Simulation summary

Crystal, Symmetry, Functional, Remark, Energy of mixing from NbN and TaN in the I41md structure [meV/atom]
monoclinic Ta3NbN4, "C2, no. 5", DFT-LDA, doubtful: it includes the strain energy of another functional's geometry, -2.402